Simulation summary

GeSiO$_4$ (space group P$\bar{4}$2$_1$m), neutral vacant oxygen site (next to 2 Ge and 1 Si), cell size N$_{atoms}$ = 24 / r²SCAN / theoretical largest energy gap near the Fermi level 3.426 eV / theoretical HOMO-LUMO energy gap ΔE$_{HL}$ 3.426 eV
Ga8P7As (space group P3m1) / r²SCAN / lattice parameter a 3.859 Å / c 25.46 Å